{"formula": "Li2GeO3", "sg": "#169", "xc": "r2SCAN", "formation energy per atom [eV/atom]": -2.12}
{"formula": "lithium lutetium telluride (LiLuTe6)", "sg": "#221", "xc": "r2SCAN+rVV10", "cell volume per atom [Å³ per atom]": 30.0}
{"formula": "Ni2Si3P5", "sg": "Imm2", "xc": "r2SCAN", "magnetic moment per atom [Bohr magnetons per atom]": 0.00}
{"formula": "K2PdPb intermetallic", "sg": "#225", "xc": "r2SCAN", "cell volume per atom [Å³ per atom]": 31.8}
{"formula": "RbBrO3", "sg": "#160", "xc": "an optimally tuned hybrid (PBE-based, with a spin-orbit correction)", "min. direct gap minus E_g (optimally tuned hybrid DFT) [eV]": 0.00}
{"formula": "Lu3Ni2B2N3", "sg": "#139", "xc": "r2SCAN", "calculated band-gap energy [eV]": 0.00}
{"formula": "Y3Zr2In3", "sg": "P63/mcm", "xc": "r2SCAN", "maximum atomic magnetic moment μ_max [μ_B]": 0.61, "μ_0M [T]": 0.19, "magnitude of the spin polarization at the Fermi level [%]": 7, "E(lowest non-FM order) − E(FM) [meV per magnetic atom]": 15.5}
{"formula": "CsBa2LaO4", "sg": "Cmmm", "xc": "G0W0@r2SCAN", "smallest direct energy gap from single-shot GW with r²SCAN orbitals and eigenvalues [eV]": 3.96, "smallest vertical gap minus band gap by single-shot GW on r2SCAN orbitals [eV]": 0.00}
{"formula": "Mg9Se8I2", "sg": "P-3m1", "xc": "r2SCAN", "ε(0)": 12.2}
{"formula": "indium titanium nitride (InTi4N3)", "sg": "#187", "xc": "r2SCAN", "v_F (rms) [10⁵ m/s]": 2.46}
{"formula": "calcium osmium copper hydride (CaOsCuH6)", "sg": "#160", "xc": "r2SCAN", "maximum atomic magnetic moment μ_max [μ_B]": 0.32, "μ_0M [T]": 0.14, "magnitude of the spin polarization at the Fermi level [%]": 100, "E(lowest non-FM order) − E(FM) [meV per magnetic atom]": 16}
{"formula": "chrysoberyl (BeAl2O4)", "xc": "r2SCAN", "formation energy per atom [eV/atom]": -3.23, "experiment": "formation enthalpy -2299 kJ/mol (orthorhombic)"}